Computed values

r2SCAN meta-GGA gives nickel incorporated on the gallium sublattice (Ni_Ga) in zinc-blende gallium arsenide [F-43m] a net atomic charge of Ni from Bader analysis, defect charge state -1 of 0.34 e and a net atomic charge of Ni from Bader analysis, defect charge state -2 of 0.16 e.

r2SCAN+rVV10 predicts that a top Ni atom (originally bonded to 5 Cl) carrying 1 PF3 on NiCl2(10-14) surface (A = 1.44 nm² per surface cell) has a Bader charge of the Ni atom of 1.03 e, a total Bader charge of the ligands of 0.12 e, an outward movement of the Ni atom of 0.20 Å, a shortest Ni–surface bond length of 2.37 Å and a remaining surface coordination of the Ni atom, ligands excluded of 5.

r2SCAN+rVV10 predicts that a top Ni atom (originally bonded to 5 F) carrying 2 Cl (the surface has 2 F fewer) on NiF2(110) surface (A = 1.20 nm² per surface cell) (remark: a state may be metastable) has a Bader charge of the Ni atom of 1.34 e, a total Bader charge of the ligands of -1.08 e, an outward movement of the Ni atom of 0.06 Å, a shortest Ni–surface bond length of 1.98 Å and a remaining surface coordination of the Ni atom, ligands excluded of 3.

r2SCAN meta-GGA predicts that Ni on Ga's site in β-Ga2O3 [C2/m] (on the 4i site with 6 O neighbours at a mean 2.00 Å) has a net atomic charge of Ni from Bader analysis, defect charge state +1 of 1.60 e, a net atomic charge of Ni from Bader analysis, defect charge state 0 of 1.50 e and a net atomic charge of Ni from Bader analysis, defect charge state -1 of 1.32 e.